Task: estimate the DFT-r2SCAN result for orthorhombic MnGdB₄ (space group Pbam, No. 55).
Answer: 11 component of the elastic stiffness tensor in Voigt notation 490 GPa, 12 component of the elastic stiffness tensor in Voigt notation 53.9 GPa, 13 component of the elastic stiffness tensor in Voigt notation 75.3 GPa, 22 component of the elastic stiffness tensor in Voigt notation 482 GPa, 23 component of the elastic stiffness tensor in Voigt notation 79.3 GPa and 33 component of the elastic stiffness tensor in Voigt notation 342 GPa

Task: estimate the DFT-r2SCAN result for monoclinic Al₂Au₄Mg₃ (space group C2/m, No. 12).
Answer: 44 component of the elastic stiffness tensor in Voigt notation 13.5 GPa, 55 component of the elastic stiffness tensor in Voigt notation 16.3 GPa, 66 component of the elastic stiffness tensor in Voigt notation 38.0 GPa, 15 component of the elastic stiffness tensor in Voigt notation -9.5 GPa, 25 component of the elastic stiffness tensor in Voigt notation 11.1 GPa and 35 component of the elastic stiffness tensor in Voigt notation -1.7 GPa

Q: What does DFT-r2SCAN give for triclinic HgCs (space group P-1, No. 2)?
A: The 44 component of the elastic stiffness tensor in Voigt notation is 3.7 GPa, the 55 component of the elastic stiffness tensor in Voigt notation is 3.0 GPa, the 66 component of the elastic stiffness tensor in Voigt notation is 2.6 GPa, the 14 component of the elastic stiffness tensor in Voigt notation is -0.2 GPa, the 15 component of the elastic stiffness tensor in Voigt notation is 1.0 GPa and the 16 component of the elastic stiffness tensor in Voigt notation is 0.5 GPa.

Task: estimate the r2SCAN+rVV10 result for LuO(NO3) (space group Aem2).
Answer: 11 component of the elastic stiffness tensor in Voigt notation 36.0 GPa, 12 component of the elastic stiffness tensor in Voigt notation 29.0 GPa, 13 component of the elastic stiffness tensor in Voigt notation 19.2 GPa, 22 component of the elastic stiffness tensor in Voigt notation 174 GPa, 23 component of the elastic stiffness tensor in Voigt notation 36.8 GPa and 33 component of the elastic stiffness tensor in Voigt notation 183 GPa

Q: What does r2SCAN+rVV10 give for triclinic C₁₀H₁₀Br₂Cu₂N₂ (space group P-1, No. 2)?
A: The 44 component of the elastic stiffness tensor in Voigt notation is 13.7 GPa, the 55 component of the elastic stiffness tensor in Voigt notation is 4.4 GPa, the 66 component of the elastic stiffness tensor in Voigt notation is 7.0 GPa, the 14 component of the elastic stiffness tensor in Voigt notation is -1.2 GPa, the 15 component of the elastic stiffness tensor in Voigt notation is 1.1 GPa and the 16 component of the elastic stiffness tensor in Voigt notation is 1.2 GPa.

Task: estimate the DFT-r2SCAN result for Ti4VPd (space group C2/m).
Answer: 11 component of the elastic stiffness tensor in Voigt notation 186 GPa, 12 component of the elastic stiffness tensor in Voigt notation 110 GPa, 13 component of the elastic stiffness tensor in Voigt notation 88.0 GPa, 22 component of the elastic stiffness tensor in Voigt notation 211 GPa, 23 component of the elastic stiffness tensor in Voigt notation 86.6 GPa and 33 component of the elastic stiffness tensor in Voigt notation 231 GPa

Task: estimate the DFT-r2SCAN result for orthorhombic ZrPbS₃ (space group Pnma, No. 62).
Answer: 11 component of the elastic stiffness tensor in Voigt notation 39.3 GPa, 12 component of the elastic stiffness tensor in Voigt notation 19.1 GPa, 13 component of the elastic stiffness tensor in Voigt notation 19.7 GPa, 22 component of the elastic stiffness tensor in Voigt notation 107 GPa, 23 component of the elastic stiffness tensor in Voigt notation 15.8 GPa and 33 component of the elastic stiffness tensor in Voigt notation 49.2 GPa

Task: estimate the DFT-r2SCAN result for rhombohedral Ga₂AgPdSc₄ (space group R-3m, No. 166).
Answer: 11 component of the elastic stiffness tensor in Voigt notation 153 GPa, 12 component of the elastic stiffness tensor in Voigt notation 74.5 GPa, 13 component of the elastic stiffness tensor in Voigt notation 57.7 GPa, 33 component of the elastic stiffness tensor in Voigt notation 172 GPa, 44 component of the elastic stiffness tensor in Voigt notation 28.5 GPa and 14 component of the elastic stiffness tensor in Voigt notation -18.4 GPa

Q: What does DFT-r2SCAN give for tetragonal AuPd₂Y (space group P4/mmm, No. 123)?
A: The 11 component of the elastic stiffness tensor in Voigt notation is 188 GPa, the 12 component of the elastic stiffness tensor in Voigt notation is 120 GPa, the 13 component of the elastic stiffness tensor in Voigt notation is 101 GPa, the 33 component of the elastic stiffness tensor in Voigt notation is 200 GPa, the 44 component of the elastic stiffness tensor in Voigt notation is 48.7 GPa and the 66 component of the elastic stiffness tensor in Voigt notation is 75.0 GPa.

Q: What does DFT-r2SCAN give for triclinic Al₂Au₈La (space group P-1, No. 2)?
A: The 45 component of the elastic stiffness tensor in Voigt notation is -1.7 GPa, the 46 component of the elastic stiffness tensor in Voigt notation is 4.3 GPa and the 56 component of the elastic stiffness tensor in Voigt notation is 5.9 GPa.

Task: estimate the DFT-r2SCAN result for tetragonal FeMn₂Nb₃ (space group P4/mmm, No. 123).
Answer: 11 component of the elastic stiffness tensor in Voigt notation 387 GPa, 12 component of the elastic stiffness tensor in Voigt notation 120 GPa, 13 component of the elastic stiffness tensor in Voigt notation 141 GPa, 33 component of the elastic stiffness tensor in Voigt notation 334 GPa, 44 component of the elastic stiffness tensor in Voigt notation 72.7 GPa and 66 component of the elastic stiffness tensor in Voigt notation 62.4 GPa

Q: What does DFT-r2SCAN give for Sr2RhIrAl4 (space group Amm2)?
A: The 44 component of the elastic stiffness tensor in Voigt notation is 22.8 GPa, the 55 component of the elastic stiffness tensor in Voigt notation is 29.5 GPa and the 66 component of the elastic stiffness tensor in Voigt notation is 63.6 GPa.

Task: estimate the r2SCAN+U result for monoclinic MoCaSbO₆ (space group C2/c, No. 15).
Answer: 11 component of the elastic stiffness tensor in Voigt notation 225 GPa, 12 component of the elastic stiffness tensor in Voigt notation 141 GPa, 13 component of the elastic stiffness tensor in Voigt notation 58.2 GPa, 22 component of the elastic stiffness tensor in Voigt notation 220 GPa, 23 component of the elastic stiffness tensor in Voigt notation 53.4 GPa and 33 component of the elastic stiffness tensor in Voigt notation 105 GPa

Task: estimate the DFT-r2SCAN result for KGdP4O12 (space group C2/c).
Answer: 11 component of the elastic stiffness tensor in Voigt notation 89.7 GPa, 12 component of the elastic stiffness tensor in Voigt notation 1.7 GPa, 13 component of the elastic stiffness tensor in Voigt notation 14.1 GPa, 22 component of the elastic stiffness tensor in Voigt notation 61.2 GPa, 23 component of the elastic stiffness tensor in Voigt notation 24.5 GPa and 33 component of the elastic stiffness tensor in Voigt notation 99.5 GPa

Q: What does r2SCAN+U give for monoclinic MoKP₂O₇ (space group P2₁/c, No. 14)?
A: The 44 component of the elastic stiffness tensor in Voigt notation is 21.0 GPa, the 55 component of the elastic stiffness tensor in Voigt notation is 20.7 GPa, the 66 component of the elastic stiffness tensor in Voigt notation is 72.9 GPa, the 15 component of the elastic stiffness tensor in Voigt notation is 2.8 GPa, the 25 component of the elastic stiffness tensor in Voigt notation is 4.2 GPa and the 35 component of the elastic stiffness tensor in Voigt notation is -2.9 GPa.

Q: What does DFT-r2SCAN give for monoclinic Zn₃Pt₂Ca₄ (space group C2/m, No. 12)?
A: The 11 component of the elastic stiffness tensor in Voigt notation is 70.8 GPa, the 12 component of the elastic stiffness tensor in Voigt notation is 38.8 GPa, the 13 component of the elastic stiffness tensor in Voigt notation is 26.6 GPa, the 22 component of the elastic stiffness tensor in Voigt notation is 88.4 GPa, the 23 component of the elastic stiffness tensor in Voigt notation is 35.2 GPa and the 33 component of the elastic stiffness tensor in Voigt notation is 64.1 GPa.

Task: estimate the DFT-r2SCAN result for tetragonal RuNi₃Y₂As₄ (space group P-4m2, No. 115).
Answer: 11 component of the elastic stiffness tensor in Voigt notation 191 GPa, 12 component of the elastic stiffness tensor in Voigt notation 109 GPa, 13 component of the elastic stiffness tensor in Voigt notation 114 GPa, 33 component of the elastic stiffness tensor in Voigt notation 218 GPa, 44 component of the elastic stiffness tensor in Voigt notation 65.3 GPa and 66 component of the elastic stiffness tensor in Voigt notation 46.6 GPa

Task: estimate the DFT-r2SCAN result for La2Y2Pt3 (space group I213) (remark: elastically unstable).
Answer: 11 component of the elastic stiffness tensor in Voigt notation 113 GPa, 12 component of the elastic stiffness tensor in Voigt notation 54.4 GPa and 44 component of the elastic stiffness tensor in Voigt notation -0.7 GPa

Q: What does r2SCAN+rVV10 give for triclinic WP₄O₁₃ (space group P-1, No. 2)?
A: The 44 component of the elastic stiffness tensor in Voigt notation is 12.6 GPa, the 55 component of the elastic stiffness tensor in Voigt notation is 14.8 GPa, the 66 component of the elastic stiffness tensor in Voigt notation is 60.1 GPa, the 14 component of the elastic stiffness tensor in Voigt notation is 1.4 GPa, the 15 component of the elastic stiffness tensor in Voigt notation is -1.4 GPa and the 16 component of the elastic stiffness tensor in Voigt notation is -18.5 GPa.

Task: estimate the DFT-r2SCAN result for LaMg2PtIn (space group I4mm).
Answer: 11 component of the elastic stiffness tensor in Voigt notation 81.3 GPa, 12 component of the elastic stiffness tensor in Voigt notation 61.2 GPa, 13 component of the elastic stiffness tensor in Voigt notation 47.6 GPa, 33 component of the elastic stiffness tensor in Voigt notation 101 GPa, 44 component of the elastic stiffness tensor in Voigt notation 32.5 GPa and 66 component of the elastic stiffness tensor in Voigt notation 30.6 GPa

Q: What does DFT-r2SCAN give for orthorhombic Cd₂MgS₃ (space group Imm2, No. 44)?
A: The 44 component of the elastic stiffness tensor in Voigt notation is 27.5 GPa, the 55 component of the elastic stiffness tensor in Voigt notation is 27.5 GPa and the 66 component of the elastic stiffness tensor in Voigt notation is 10.1 GPa.

Q: What does DFT-r2SCAN give for monoclinic MoHf₄S (space group C2/m, No. 12)?
A: The 44 component of the elastic stiffness tensor in Voigt notation is 50.6 GPa, the 55 component of the elastic stiffness tensor in Voigt notation is 81.9 GPa, the 66 component of the elastic stiffness tensor in Voigt notation is 68.1 GPa, the 15 component of the elastic stiffness tensor in Voigt notation is 3.5 GPa, the 25 component of the elastic stiffness tensor in Voigt notation is -1.1 GPa and the 35 component of the elastic stiffness tensor in Voigt notation is -7.0 GPa.

Task: estimate the r2SCAN+U result for orthorhombic FeCoSr₄O₈ (space group Cmmm, No. 65).
Answer: 44 component of the elastic stiffness tensor in Voigt notation 63.6 GPa, 55 component of the elastic stiffness tensor in Voigt notation 76.9 GPa and 66 component of the elastic stiffness tensor in Voigt notation 63.7 GPa

Q: What does DFT-r2SCAN give for cubic ScBa₂AsO₆ (space group Fm-3m, No. 225)?
A: The 11 component of the elastic stiffness tensor in Voigt notation is 278 GPa, the 12 component of the elastic stiffness tensor in Voigt notation is 104 GPa and the 44 component of the elastic stiffness tensor in Voigt notation is 122 GPa.